Simulation summary

| Formula | System | Method | Remark | Smallest pseudocubic lattice constant [Å] | Length of the middle pseudocubic axis [Å] | Longest pseudocubic lattice parameter [Å] |
|---|---|---|---|---|---|---|
| HfO2:La (monoclinic P21/c, La = 6.25% of cations, compensating V_O = 1.56% of O sites, adjacent cation planes ⊥ polar-phase b filled sequentially with La) | relaxed lattice, Hf30La2O63 simulation cell | r2SCAN meta-GGA | not checked against measurements | 5.141 | 5.218 | 5.308 |
| Pca2₁ HfO2 with 6.25% Er on cation sites, compensated by vacancies on 1.56% of O sites | epitaxially strained to the (111) plane of the polar phase at 0% biaxial strain, in its own lowest-energy orientation, single Hf30Er2O63 SQS | DFT-LDA | not checked against measurements | 4.992 | 5.031 | 5.188 |
| Y/W co-doped tetragonal ZrO2 (P42/nmc) with 6.25% Y and 3.12% W on the cation sites | fully relaxed Zr29Y2WO64 supercell, one special quasi-random structure | DFT-LDA | not checked against measurements | 5.051 | 5.051 | 5.110 |
| Ce-doped polar orthorhombic HfO2 (Pca2₁) with Ce on 12.5% of cation sites | epitaxially strained to the (001) plane of the polar phase at 0% biaxial strain, in its own lowest-energy orientation, single Hf28Ce4O64 SQS | DFT (PBEsol) | not checked against measurements | 5.071 | 5.103 | 5.266 |
| antipolar Pbca-Hf0.5Zr0.5O2 with 3.12% O-site vacancies that are not charge-compensated | epitaxially strained to the (001) plane of the polar phase at -2% biaxial strain, in its own lowest-energy orientation, single Hf16Zr16O62 SQS | DFT-LDA | not checked against measurements | 4.898 | 5.091 | 5.192 |
| Ga/P-codoped HfO2 in the antipolar Pbca phase, 9.38 cation% Ga and 9.38 cation% P | fully relaxed Hf26Ga3P3O64 supercell, one special quasi-random structure | r2SCAN meta-GGA | not checked against measurements | 4.975 | 5.109 | 5.213 |
| polar orthorhombic (Pca21) Hf0.5Zr0.5O2 with Mg on 6.25% of the cation sites and compensating vacancies on 3.12% of the O sites | clamped to the polar phase's (111) plane at +2% biaxial strain, in its own lowest orientation, one quasi-random Hf15Zr15Mg2O62 cell | r2SCAN+rVV10 | not checked against measurements | 5.089 | 5.124 | 5.222 |
| Sn-doped tetragonal ZrO2 (P42/nmc) with 6.25% of the cation sites substituted | epitaxially strained to the (001) plane of the polar phase at -2% biaxial strain, in its own lowest-energy orientation, single Zr30Sn2O64 SQS | DFT (PBEsol) | not checked against measurements | 4.947 | 5.158 | 5.213 |
| HfO2 in the tetragonal P42/nmc structure with Al replacing 6.25% of the cations and H replacing 3.12% of the anions | fully relaxed Hf30Al2O62H2 supercell, one special quasi-random structure | HSE06 hybrid DFT | not checked against measurements; the tetragonal cell is distorted, and is tetragonal only on average | 5.041 | 5.057 | 5.210 |
| Ge/Ti-codoped Hf0.5Zr0.5O2 in the antipolar Pbca phase, 6.25 cation% Ge and 6.25 cation% Ti | fully relaxed Hf14Zr14Ge2Ti2O64 supercell, one special quasi-random structure | r2SCAN+rVV10 | not checked against measurements | 4.973 | 5.040 | 5.200 |
| Pbcn-phase Hf0.5Zr0.5O2 with Al and W substituting 12.5% and 6.25% of the cations, respectively | fully relaxed Hf13Zr13Al4W2O64 supercell, one special quasi-random structure | DFT (PBEsol) | not checked against measurements | 4.877 | 5.125 | 5.621 |
| tetragonal (P42/nmc) ZrO2 with Sc on 12.5% of the cation sites and compensating vacancies on 3.12% of the O sites | clamped to the polar phase's (111) plane at +2% biaxial strain, in its own lowest orientation, one quasi-random Zr28Sc4O62 cell | DFT (PBEsol) | not checked against measurements; the tetragonal cell is distorted, and is tetragonal only on average | 5.093 | 5.116 | 5.185 |
| Pca2₁ HfO2 with 6.25% Sc on cation sites, compensated by vacancies on 1.56% of O sites | epitaxially strained to the (001) plane of the polar phase at 0% biaxial strain, in its own lowest-energy orientation, single Hf30Sc2O63 SQS | r2SCAN meta-GGA | not checked against measurements | 5.030 | 5.070 | 5.240 |
| HfO2:Li (6.25 cat%) in the monoclinic P21/c phase with compensating V_O on 4.69% of sites | fully relaxed Hf30Li2O61 supercell, one special quasi-random structure | r2SCAN+rVV10 | not checked against measurements | 5.108 | 5.139 | 5.282 |
| Ba/Ta-codoped HfO2 in the antipolar Pbca phase, 6.25 cation% Ba and 12.5 cation% Ta | fully relaxed Hf26Ta4Ba2O64 supercell, one special quasi-random structure | DFT-LDA | not checked against measurements | 4.984 | 5.033 | 5.208 |
| Zn:Hf0.5Zr0.5O2 in the antipolar Pbca phase, 3.12 cation% Zn, with compensating V_O on 1.56% of O sites | epitaxially strained to the (001) plane of the polar phase at -2% biaxial strain, in its own lowest-energy orientation, single Zr16Hf15ZnO63 SQS | DFT (PBEsol) | not checked against measurements | 4.932 | 5.131 | 5.237 |
| Al/V co-doped tetragonal ZrO2 (P42/nmc) with 3.12% Al and 3.12% V on the cation sites | fully relaxed Zr30AlVO64 supercell, one special quasi-random structure | HSE06 hybrid DFT | not checked against measurements | 5.066 | 5.067 | 5.211 |
| Nd:ZrO2 in the antipolar Pbca phase, 6.25 cation% Nd, with compensating V_O on 1.56% of O sites | epitaxially strained to the (001) plane of the polar phase at +2% biaxial strain, in its own lowest-energy orientation, single Zr30Nd2O63 SQS | r2SCAN meta-GGA | not checked against measurements | 4.994 | 5.198 | 5.417 |
| Pca2₁ Hf0.5Zr0.5O2 with 3.12% Ba on cation sites, compensated by vacancies on 1.56% of O sites | epitaxially strained to the (111) plane of the polar phase at +1% biaxial strain, in its own lowest-energy orientation, single Zr16Hf15BaO63 SQS | DFT (PBEsol) | not checked against measurements | 5.060 | 5.097 | 5.284 |
| polar orthorhombic (Pca21) HfO2 with Ca on 6.25% of the cation sites and compensating vacancies on 3.12% of the O sites | clamped to the polar phase's (001) plane at 0% biaxial strain, in its own lowest orientation, one quasi-random Hf30Ca2O62 cell | r2SCAN+rVV10 | not checked against measurements | 5.023 | 5.085 | 5.241 |
| antipolar orthorhombic (Pbca) ZrO2 | clamped to the polar phase's (101) plane at +2% biaxial strain, in its own lowest orientation | r2SCAN+rVV10 | not checked against measurements | 5.063 | 5.162 | 5.292 |
| non-polar orthorhombic (Pbcn) Hf0.5Zr0.5O2 with Se on 1.56% of the anion sites | fully relaxed Hf16Zr16O63Se supercell, one special quasi-random structure | DFT (PBEsol) | not checked against measurements | 4.982 | 5.206 | 5.682 |
| tetragonal (P42/nmc) HfO2 with Y on 6.25% of the cation sites and compensating vacancies on 1.56% of the O sites, with the dopants filling adjacent cation planes in turn, normal to the polar phase's b axis | stress-free, Hf30Y2O63 cell | HSE06 hybrid DFT | not checked against measurements; the tetragonal cell is distorted, and is tetragonal only on average | 5.088 | 5.093 | 5.173 |
| Pca2₁ HfO2 with 6.25% Lu on cation sites, compensated by vacancies on 1.56% of O sites | epitaxially strained to the (111) plane of the polar phase at +2% biaxial strain, in its own lowest-energy orientation, single Hf30Lu2O63 SQS | DFT-LDA | not checked against measurements | 5.028 | 5.057 | 5.228 |
| antipolar orthorhombic ZrO2 (space group Pbca) in which vanadium substitutes for 3.12% of the cations and nitrogen for 1.56% of the anions | fully relaxed Zr31VO63N supercell, one special quasi-random structure | DFT (PBEsol) | not checked against measurements | 5.011 | 5.064 | 5.240 |
| Sc-doped orthorhombic Pbcn Hf0.75Zr0.25O2 with 12.5% of cation sites doped and charge-compensating O vacancies on 3.12% of O sites | fully relaxed Hf21Zr7Sc4O62 supercell, one special quasi-random structure | r2SCAN meta-GGA | not checked against measurements | 4.946 | 5.229 | 5.686 |
| monoclinic (P21/c) Hf0.5Zr0.5O2 with Gd on 12.5% of the cation sites and F on 6.25% of the anion sites | stress-free, one quasi-random Hf14Zr14Gd4O60F4 cell | DFT (PBEsol) | not checked against measurements | 5.183 | 5.224 | 5.336 |
| Pbcn-phase HfO2 with Y and W substituting 6.25% and 3.12% of the cations, respectively | fully relaxed Hf29Y2WO64 supercell, one special quasi-random structure | DFT-LDA | not checked against measurements | 4.904 | 5.154 | 5.644 |
| Sc/W-codoped ZrO2 in the antipolar Pbca phase, 12.5 cation% Sc and 6.25 cation% W | fully relaxed Zr26Sc4W2O64 supercell, one special quasi-random structure | DFT-LDA | not checked against measurements | 4.965 | 5.013 | 5.188 |
| monoclinic (P21/c) ZrO2 with Al on 12.5% of the cation sites and compensating vacancies on 3.12% of the O sites | clamped to the polar phase's (111) plane at +2% biaxial strain, in its own lowest orientation, one quasi-random Zr28Al4O62 cell | r2SCAN+rVV10 | not checked against measurements | 4.928 | 5.116 | 5.331 |
| polar Pca2₁ phase of ZrO2 doped with N on 3.12% of anion sites and compensated by vacancies on 1.56% of O sites | clamping: polar-phase (111) plane at 0% biaxial strain, orientation: lowest in energy for this phase, cell: Zr32O61N2 | DFT (PBEsol) | not checked against measurements | 5.062 | 5.084 | 5.251 |
| Sr-doped m-ZrO2 (space group P21/c), 3.12 cat.% Sr, with 1.56% compensating and 3.12% uncompensated vacancies on the O sites | fully relaxed Zr31SrO61 supercell, one special quasi-random structure | HSE06 hybrid DFT | not checked against measurements | 5.153 | 5.207 | 5.320 |